Calculated properties

Task: estimate the DFT (r2SCAN) result for a Zn atom (bonded to 4 O at 1.93 to 2.11 Å) in low-density amorphous InGaZnO4 (5.24 g/cm³) (defect-free quenched configuration #8) (remark: such values missed their lab check; a learned potential made the glass).
Answer: ⁶⁷Zn C_Q 18.0 MHz and asymmetry parameter η of the electric field gradient tensor 0.36